Simulation summary

At the HSE06 + Boltzmann transport with a constant mean free path level, Au5 In1 K3 in Imma (r2SCAN structure, axes a < c < b) (remark: not checked against measurements) shows a transverse orbital magnetoresistance Δρ/ρ (averaged over three axes, with field times mean free path at 100 T nm) of 4.9 %, a transverse orbital magnetoresistance Δρ/ρ (averaged over three axes, with field times mean free path at 1000 T nm) of 92 %, a longitudinal orbital magnetoresistance Δρ/ρ (averaged over three axes, with field times mean free path at 100 T nm) of 2.8 % and a longitudinal orbital magnetoresistance Δρ/ρ (averaged over three axes, with field times mean free path at 1000 T nm) of 36 %.
At the LAK + Boltzmann transport with a constant mean free path level, Ni2 Sn1 Y2 in Immm (r2SCAN structure, axes a < b < c) (remark: not checked against measurements) shows a transverse orbital magnetoresistance Δρ/ρ (averaged over three axes, with field times mean free path at 100 T nm) of 1.6 %, a transverse orbital magnetoresistance Δρ/ρ (averaged over three axes, with field times mean free path at 1000 T nm) of 46 %, a longitudinal orbital magnetoresistance Δρ/ρ (averaged over three axes, with field times mean free path at 100 T nm) of 0.67 % and a longitudinal orbital magnetoresistance Δρ/ρ (averaged over three axes, with field times mean free path at 1000 T nm) of 15 %.
At the r2SCAN + Boltzmann transport with a constant mean free path level, B2 Lu1 Rh3 in P6/mmm (r2SCAN structure) (remark: not checked against measurements) shows a transverse orbital magnetoresistance Δρ/ρ (averaged over three axes, with field times mean free path at 100 T nm) of 1.5 %, a transverse orbital magnetoresistance Δρ/ρ (averaged over three axes, with field times mean free path at 1000 T nm) of 48 %, a longitudinal orbital magnetoresistance Δρ/ρ (averaged over three axes, with field times mean free path at 100 T nm) of 0.72 % and a longitudinal orbital magnetoresistance Δρ/ρ (averaged over three axes, with field times mean free path at 1000 T nm) of 15 %.
At the LAK + Boltzmann transport with a constant mean free path level, La4B4Cl5 in C2/m (r2SCAN structure, axes b < c < a) (remark: not checked against measurements) shows a transverse orbital magnetoresistance Δρ/ρ (averaged over three axes, with field times mean free path at 100 T nm) of 1.6 %, a transverse orbital magnetoresistance Δρ/ρ (averaged over three axes, with field times mean free path at 1000 T nm) of 59 %, a longitudinal orbital magnetoresistance Δρ/ρ (averaged over three axes, with field times mean free path at 100 T nm) of 1.2 % and a longitudinal orbital magnetoresistance Δρ/ρ (averaged over three axes, with field times mean free path at 1000 T nm) of 23 %.
According to r2SCAN + spin-orbit coupling + Boltzmann transport with a constant mean free path, Ba1 Cd1 in Pm3̄m (r2SCAN structure) (remark: not checked against measurements) has a transverse orbital magnetoresistance Δρ/ρ (averaged over three axes, with field times mean free path at 100 T nm) of 0.39 %, a transverse orbital magnetoresistance Δρ/ρ (averaged over three axes, with field times mean free path at 1000 T nm) of 23 %, a longitudinal orbital magnetoresistance Δρ/ρ (averaged over three axes, with field times mean free path at 100 T nm) of 0.046 % and a longitudinal orbital magnetoresistance Δρ/ρ (averaged over three axes, with field times mean free path at 1000 T nm) of 1.5 %.
According to PBEsol + Boltzmann transport with a constant mean free path, Pd4 S1 in P4̄2₁c (r2SCAN structure) (remark: not checked against measurements) has a transverse orbital magnetoresistance Δρ/ρ (averaged over three axes, with field times mean free path at 100 T nm) of 1.4 %, a transverse orbital magnetoresistance Δρ/ρ (averaged over three axes, with field times mean free path at 1000 T nm) of 41 %, a longitudinal orbital magnetoresistance Δρ/ρ (averaged over three axes, with field times mean free path at 100 T nm) of 0.69 % and a longitudinal orbital magnetoresistance Δρ/ρ (averaged over three axes, with field times mean free path at 1000 T nm) of 14 %.
At the HSE06 + Boltzmann transport with a constant mean free path level, CaHg3 in P63/mmc (r2SCAN structure) (remark: not checked against measurements) shows a transverse orbital magnetoresistance Δρ/ρ (averaged over three axes, with field times mean free path at 100 T nm) of 4.7 %, a transverse orbital magnetoresistance Δρ/ρ (averaged over three axes, with field times mean free path at 1000 T nm) of 80 %, a longitudinal orbital magnetoresistance Δρ/ρ (averaged over three axes, with field times mean free path at 100 T nm) of 2.6 % and a longitudinal orbital magnetoresistance Δρ/ρ (averaged over three axes, with field times mean free path at 1000 T nm) of 38 %.
According to PBEsol + Boltzmann transport with a constant mean free path, Pb2P3O10 in Cm (r2SCAN structure, axes c < a < b) (remark: not checked against measurements) has a transverse orbital magnetoresistance Δρ/ρ (averaged over three axes, with field times mean free path at 100 T nm) of 1.3 %, a transverse orbital magnetoresistance Δρ/ρ (averaged over three axes, with field times mean free path at 1000 T nm) of 34 %, a longitudinal orbital magnetoresistance Δρ/ρ (averaged over three axes, with field times mean free path at 100 T nm) of 0.37 % and a longitudinal orbital magnetoresistance Δρ/ρ (averaged over three axes, with field times mean free path at 1000 T nm) of 12 %.
According to PBEsol + Boltzmann transport with a constant mean free path, CdI2-type TiTe₂ (r2SCAN structure) (remark: not checked against measurements; without dispersion, so weakly bound layers or chains may lie too far apart; the lattice has imaginary phonons at 295 K in one or more functionals) has a transverse orbital magnetoresistance Δρ/ρ (averaged over three axes, with field times mean free path at 100 T nm) of 2.3 %, a transverse orbital magnetoresistance Δρ/ρ (averaged over three axes, with field times mean free path at 1000 T nm) of 69 %, a longitudinal orbital magnetoresistance Δρ/ρ (averaged over three axes, with field times mean free path at 100 T nm) of 0.65 % and a longitudinal orbital magnetoresistance Δρ/ρ (averaged over three axes, with field times mean free path at 1000 T nm) of 11 %.
At the PBEsol + Boltzmann transport with a constant mean free path level, Au1 Ni3 Si6 in R3̄m (r2SCAN structure) (remark: not checked against measurements) shows a transverse orbital magnetoresistance Δρ/ρ (averaged over three axes, with field times mean free path at 100 T nm) of 1.3 %, a transverse orbital magnetoresistance Δρ/ρ (averaged over three axes, with field times mean free path at 1000 T nm) of 50 %, a longitudinal orbital magnetoresistance Δρ/ρ (averaged over three axes, with field times mean free path at 100 T nm) of 0.97 % and a longitudinal orbital magnetoresistance Δρ/ρ (averaged over three axes, with field times mean free path at 1000 T nm) of 34 %.
At the r2SCAN + Boltzmann transport with a constant mean free path level, In1 La1 Pt1 in P6̄2m (r2SCAN structure) (remark: not checked against measurements) shows a transverse orbital magnetoresistance Δρ/ρ (averaged over three axes, with field times mean free path at 100 T nm) of 2.6 %, a transverse orbital magnetoresistance Δρ/ρ (averaged over three axes, with field times mean free path at 1000 T nm) of 67 %, a longitudinal orbital magnetoresistance Δρ/ρ (averaged over three axes, with field times mean free path at 100 T nm) of 1.4 % and a longitudinal orbital magnetoresistance Δρ/ρ (averaged over three axes, with field times mean free path at 1000 T nm) of 25 %.
At the r2SCAN + Boltzmann transport with a constant mean free path level, tetragonal Mo₅Si₃ (r2SCAN structure) (remark: not checked against measurements) shows a transverse orbital magnetoresistance Δρ/ρ (averaged over three axes, with field times mean free path at 100 T nm) of 2.3 %, a transverse orbital magnetoresistance Δρ/ρ (averaged over three axes, with field times mean free path at 1000 T nm) of 56 %, a longitudinal orbital magnetoresistance Δρ/ρ (averaged over three axes, with field times mean free path at 100 T nm) of 1.1 % and a longitudinal orbital magnetoresistance Δρ/ρ (averaged over three axes, with field times mean free path at 1000 T nm) of 16 %.
At the HSE06 + Boltzmann transport with a constant mean free path level, Ge1 Pt1 Zr1 in Pnma (r2SCAN structure, axes b < a < c) (remark: not checked against measurements; its Fermi surface is small, so slight doping could change this greatly) shows a transverse orbital magnetoresistance Δρ/ρ (averaged over three axes, with field times mean free path at 100 T nm) of 5.8 %, a transverse orbital magnetoresistance Δρ/ρ (averaged over three axes, with field times mean free path at 1000 T nm) of 200 %, a longitudinal orbital magnetoresistance Δρ/ρ (averaged over three axes, with field times mean free path at 100 T nm) of 1.1 % and a longitudinal orbital magnetoresistance Δρ/ρ (averaged over three axes, with field times mean free path at 1000 T nm) of 17 %.
According to PBEsol + Boltzmann transport with a constant mean free path, Ca1 Cu4 In1 in F4̄3m (r2SCAN structure) (remark: not checked against measurements) has a transverse orbital magnetoresistance Δρ/ρ (averaged over three axes, with field times mean free path at 100 T nm) of 1.1 %, a transverse orbital magnetoresistance Δρ/ρ (averaged over three axes, with field times mean free path at 1000 T nm) of 31 %, a longitudinal orbital magnetoresistance Δρ/ρ (averaged over three axes, with field times mean free path at 100 T nm) of 0.58 % and a longitudinal orbital magnetoresistance Δρ/ρ (averaged over three axes, with field times mean free path at 1000 T nm) of 13 %.
At the r2SCAN + spin-orbit coupling + Boltzmann transport with a constant mean free path level, Y2CdGe2 in P4/mbm (r2SCAN structure) (remark: not checked against measurements) shows a transverse orbital magnetoresistance Δρ/ρ (averaged over three axes, with field times mean free path at 100 T nm) of 2.5 %, a transverse orbital magnetoresistance Δρ/ρ (averaged over three axes, with field times mean free path at 1000 T nm) of 60 %, a longitudinal orbital magnetoresistance Δρ/ρ (averaged over three axes, with field times mean free path at 100 T nm) of 0.82 % and a longitudinal orbital magnetoresistance Δρ/ρ (averaged over three axes, with field times mean free path at 1000 T nm) of 13 %.
At the r2SCAN + Boltzmann transport with a constant mean free path level, skutterudite LaPt₄Ge₁₂ (r2SCAN structure) (remark: not checked against measurements) shows a transverse orbital magnetoresistance Δρ/ρ (averaged over three axes, with field times mean free path at 100 T nm) of 6.0 %, a transverse orbital magnetoresistance Δρ/ρ (averaged over three axes, with field times mean free path at 1000 T nm) of 120 %, a longitudinal orbital magnetoresistance Δρ/ρ (averaged over three axes, with field times mean free path at 100 T nm) of 3.2 % and a longitudinal orbital magnetoresistance Δρ/ρ (averaged over three axes, with field times mean free path at 1000 T nm) of 41 %.